First-principles data

Calculations on an isolated Sc solute atom in fcc Cu with DFT (r2SCAN) (remark: it replaces Cu) yield an E_sol relative to the pure solute element of -0.03 eV, a ΔH_soln (at solute saturation) of 0.97 eV, a ΔV on adding the solute of 9.2 Å³ per solute atom and a strongest solute–vacancy binding energy among neighboring sites of 0.35 eV.

Calculations on an isolated Mn solute atom in cubic ordered W0.875Mo0.125 [Im-3m] with DFT (r2SCAN) (remark: it replaces W; with a chemical potential of 0.0 eV for the replaced atom) yield an E_sol relative to the pure solute element of 0.51 eV.

Calculations on a dilute Al solute in TaW [Pm-3m] with DFT (r2SCAN) (remark: it replaces W; with a chemical potential of -0.18 eV for the replaced atom) yield an E_sol relative to the pure solute element of -0.50 eV.

With DFT (r2SCAN), we obtain for an isolated Mo solute atom in L21 AlFeCo2 (remark: it replaces Fe; with a chemical potential of -0.5 eV for the replaced atom) an E_sol relative to the pure solute element of 0.37 eV.

With DFT (r2SCAN), we obtain for a dilute Sb solute in Zr2Cu [I4/mmm] (remark: it replaces Cu; with a chemical potential of -0.38 eV for the replaced atom) an E_sol relative to the pure solute element of -1.11 eV.

Calculations on an isolated Hf solute atom in orthorhombic Sc5Ge4 [Pnma] with DFT (r2SCAN) (remark: it replaces Sc; with a chemical potential of -1.18 eV for the replaced atom) yield an E_sol relative to the pure solute element of -0.93 eV.

With DFT (r2SCAN), we obtain for an isolated Mn solute atom in monoclinic V3Se4 [C2/m] (remark: it replaces V; with a chemical potential of -1.92 eV for the replaced atom) an E_sol relative to the pure solute element of -1.40 eV.

Calculations on an isolated Zn solute atom in orthorhombic Nb2B3 [Cmcm] with DFT (r2SCAN) (remark: it replaces Nb; with a chemical potential of -1.39 eV for the replaced atom) yield an E_sol relative to the pure solute element of 1.56 eV.

With DFT (r2SCAN), we obtain for a dilute S solute in YMg2Cu9 [P63/mmc] (remark: it replaces Cu; with a chemical potential of -0.1 eV for the replaced atom) an E_sol relative to the pure solute element of -1.28 eV.

Calculations on an isolated Sb solute atom in FeB-type HfSi [Pnma] with DFT (r2SCAN) (remark: it replaces Si; with a chemical potential of -0.93 eV for the replaced atom) yield an E_sol relative to the pure solute element of 1.12 eV.

With DFT (r2SCAN), we obtain for an isolated Al solute atom in tetragonal VTiN2 [P4/mmm] (remark: it replaces V; with a chemical potential of -1.68 eV for the replaced atom) an E_sol relative to the pure solute element of -1.64 eV.

Calculations on a dilute Ga solute in YAg2Si2 [I4/mmm] with DFT (r2SCAN) (remark: it replaces Si; with a chemical potential of -0.17 eV for the replaced atom) yield an E_sol relative to the pure solute element of -0.22 eV.

Calculations on an isolated Fe solute atom in orthorhombic CuZr3O [Cmcm] with DFT (r2SCAN) (remark: it replaces Cu; with a chemical potential of -0.34 eV for the replaced atom) yield an E_sol relative to the pure solute element of -0.10 eV.

With DFT (r2SCAN), we obtain for an isolated Mn solute atom in monoclinic V3Te4 [C2/m] (remark: it replaces V; with a chemical potential of -0.92 eV for the replaced atom) an E_sol relative to the pure solute element of -0.82 eV.

Calculations on an isolated As solute atom in TiSi2-type TiGe2 with DFT (r2SCAN) (remark: it replaces Ge; with a chemical potential of 0.0 eV for the replaced atom) yield an E_sol relative to the pure solute element of -0.30 eV.

Calculations on an isolated Zr solute atom in cubic Pd4Li15 [I-43d] with DFT (r2SCAN) (remark: it replaces Li; with a chemical potential of -0.05 eV for the replaced atom) yield an E_sol relative to the pure solute element of 0.25 eV.

Calculations on an isolated Fe solute atom in cubic AgCu4Zr [F-43m] with DFT (r2SCAN) (remark: it replaces Cu; with a chemical potential of -0.18 eV for the replaced atom) yield an E_sol relative to the pure solute element of 0.54 eV.

With DFT (r2SCAN), we obtain for an isolated Zr solute atom in monoclinic Ga4Ca [C2/m] (remark: it replaces Ga; with a chemical potential of -0.17 eV for the replaced atom) an E_sol relative to the pure solute element of 0.17 eV.

With DFT (r2SCAN), we obtain for a dilute oxygen atom occupying a carbon lattice site in AlTa3C2 MAX phase (remark: with a chemical potential of -0.95 eV for the replaced atom) an E_sol relative to the pure solute element of -2.09 eV.

Calculations on a dilute Pt solute in MgAg2In [Fm-3m] with DFT (r2SCAN) (remark: it replaces Ag; with a chemical potential of -0.16 eV for the replaced atom) yield an E_sol relative to the pure solute element of -1.48 eV.

Calculations on a dilute Te solute in RuB2 [Pmmn] with DFT (r2SCAN) (remark: it replaces B; with a chemical potential of -0.09 eV for the replaced atom) yield an E_sol relative to the pure solute element of 7.01 eV.

Calculations on an isolated As solute atom in CsCl-type RuSi with DFT (r2SCAN) (remark: it replaces Si; with a chemical potential of -1.3 eV for the replaced atom) yield an E_sol relative to the pure solute element of 0.51 eV.

With DFT (r2SCAN), we obtain for a dilute Si solute in Ru7IrO16 [Immm] (remark: it replaces Ru; with a chemical potential of -1.38 eV for the replaced atom) an E_sol relative to the pure solute element of -5.58 eV.

With DFT (r2SCAN), we obtain for an isolated Si solute atom in cubic Ga4Mn [Im-3m] (remark: it replaces Ga; with a chemical potential of -0.08 eV for the replaced atom) an E_sol relative to the pure solute element of 0.39 eV.

Calculations on an isolated Sn solute atom in L10 PdMn with DFT (r2SCAN) (remark: it replaces Mn; with a chemical potential of -0.74 eV for the replaced atom) yield an E_sol relative to the pure solute element of 0.08 eV.

Calculations on an isolated Rh solute atom in tau-AlMn [P4/mmm] with DFT (r2SCAN) (remark: it replaces Mn; with a chemical potential of -0.49 eV for the replaced atom) yield an E_sol relative to the pure solute element of -1.68 eV.

With DFT (r2SCAN), we obtain for an isolated Mn solute atom in cubic Co3ScC [Pm-3m] (remark: it replaces Sc; with a chemical potential of -0.83 eV for the replaced atom) an E_sol relative to the pure solute element of 0.14 eV.

With DFT (r2SCAN), we obtain for a dilute B solute on Si's site in Ti4GeSi7 [P-1] (remark: with a chemical potential of -0.05 eV for the replaced atom) an E_sol relative to the pure solute element of 0.37 eV.

Calculations on an isolated Sn solute atom in cubic Mn [P4_132] with DFT (r2SCAN) (remark: it replaces Mn) yield an E_sol relative to the pure solute element of -0.33 eV and a ΔV on adding the solute of 6.3 Å³ per solute atom.

With DFT (r2SCAN), we obtain for an isolated Sb solute atom in rock-salt HfN [Fm-3m] (remark: it replaces Hf; with a chemical potential of -1.16 eV for the replaced atom) an E_sol relative to the pure solute element of 6.44 eV.

Calculations on an isolated Si solute atom in 1T-TiTe2 [P-3m1] with r2SCAN+rVV10 (remark: it replaces Ti; with a chemical potential of -2.49 eV for the replaced atom) yield an E_sol relative to the pure solute element of 0.45 eV.

With DFT (r2SCAN), we obtain for a dilute Si solute in IrSn4 [P3121] (remark: it replaces Sn; with a chemical potential of 0.0 eV for the replaced atom) an E_sol relative to the pure solute element of 0.32 eV.